| Formula | Case | Method | Remark | Result |
|---|---|---|---|---|
| bare Cu(100) surface | ordered monolayer of the thiol C18H38S (R-SH → RS* + ½ H2, R = octadecyl), Γ = 3.94 molecules nm⁻², 1/cell | rev-vdW-DF2 | this kind of calculation missed its lab check; without the metal adatoms that real thiolates bind; such changes were mostly too negative | change in work function after coating (Δφ) -1.51 eV |
| bare W(110) surface | ordered monolayer of the sulfonic acid C6H6O3S (R-SO3H → RSO3* + ½ H2, R = phenyl), Γ = 3.54 molecules nm⁻², 1/cell | BEEF-vdW on rev-vdW-DF2 geometries | this kind of calculation missed its lab check; such changes were mostly too negative | change in work function after coating (Δφ) -2.98 eV |
| bare monoclinic HfO2(001) | ordered monolayer of the phosphonic acid C18H39O3P (R-PO(OH)2 → RPO3H* + H*, R = octadecyl, H* on a surface anion), 2.53 molecules per nm², 2 per cell | r²SCAN+rVV10 on rev-vdW-DF2 geometries | this kind of calculation missed its lab check; such changes were mostly too negative; protons moved, so the layer isn't quite the equation's product; includes a rearrangement of the surface | surface-dipole contribution to the work function change on coating (vacuum-level step, no band bending) -1.17 eV |